Computed values

When tetragonal GaCdCu₂O₄ (space group #121) is calculated with r²SCAN (remark: the magnetic order is undecided), the total magnetic moment per atom is 0.00 μ_B/atom.
We ran r²SCAN on monoclinic Mo₂ZnO₇ (space group #4) and found that its total magnetic moment per atom is 0.00 μ_B/atom.
We ran r²SCAN on tetragonal ZnMo₂B₂ (space group #127) and found that its total magnetic moment per atom is 0.00 μ_B/atom.
We ran r2SCAN+U on tetragonal MoO₃ (space group #122) and found that its total magnetic moment per atom is 0.00 μ_B/atom.
We ran r²SCAN on hexagonal Ir₃Si₂ (space group #187) and found that its total magnetic moment per atom is 0.00 μ_B/atom.
We ran r²SCAN on tetragonal LaGeSe (space group #129) and found that its total magnetic moment per atom is 0.00 μ_B/atom.
We ran r2SCAN+rVV10 on tetragonal SnZnCuAgSe₄ (space group #82) and found that its total magnetic moment per atom is 0.00 μ_B/atom.
When Ga2Al2C (space group R-3m) is calculated with r²SCAN, the total magnetic moment per atom is 0.00 μ_B/atom.
We ran r²SCAN on hexagonal Cu₅S₃ (space group #194) and found that its total magnetic moment per atom is 0.00 μ_B/atom.
When tetragonal Zr₂O₂SeS (space group #99) is calculated with r2SCAN+rVV10, the total magnetic moment per atom is 0.00 μ_B/atom.
We ran r²SCAN on orthorhombic Al₆KCsO₄N₄ (space group #21) and found that its total magnetic moment per atom is 0.00 μ_B/atom.
We ran r²SCAN on hexagonal Sn₄PtIr₃ (space group #194) and found that its total magnetic moment per atom is 0.00 μ_B/atom.
When rhombohedral Bi₃Te₄ (space group #166) is calculated with r2SCAN+rVV10, the total magnetic moment per atom is 0.00 μ_B/atom.
When tetragonal CaCsIBr₂ (space group #140) is calculated with r2SCAN0, the total magnetic moment per atom is 0.00 μ_B/atom.
We ran r²SCAN on tetragonal TiMnN₂ (space group #123) and found that its total magnetic moment per atom is 0.00 μ_B/atom.
When Cs2Rb2BaSrTh2O8 (space group Pma2) is calculated with r²SCAN, the total magnetic moment per atom is 0.00 μ_B/atom.
We ran r2SCAN+U on V4O9 (space group Pbcn) (remark: the magnetic order is undecided) and found that its total magnetic moment per atom is 0.15 μ_B/atom.
We ran r²SCAN on rhombohedral CoMo₃Ti₄ (space group #166) and found that its total magnetic moment per atom is 0.00 μ_B/atom.
When cubic RbAs₄O₆BF₄ (space group #216) is calculated with r²SCAN, the total magnetic moment per atom is 0.00 μ_B/atom.
When Bi2O3 (space group C2) is calculated with HSE06, the total magnetic moment per atom is 0.00 μ_B/atom.
We ran LDA on Si5O(AsO4)6 (space group R-3) and found that its total magnetic moment per atom is 0.00 μ_B/atom.
When tetragonal Ni₁₆La₇ (space group #121) is calculated with r²SCAN, the total magnetic moment per atom is 0.00 μ_B/atom.
We ran r²SCAN on tetragonal ThLaCN (space group #129) and found that its total magnetic moment per atom is 0.00 μ_B/atom.
When tetragonal CsGe₂Nb₈Te₈ (space group #89) is calculated with r2SCAN+rVV10, the total magnetic moment per atom is 0.00 μ_B/atom.